tetragonal magnesium orthotitanate was studied in EV93, where its theoretical energy gap equals 3.64 eV. MoRu2 (space group C2/m) (+3% uniaxial strain along [100], other dimensions held) was studied in r2SCAN+rVV10, where its near-Fermi-level density of states (DOS, window half-width ≈ 0.2 eV) equals 0.808 states/eV per atom.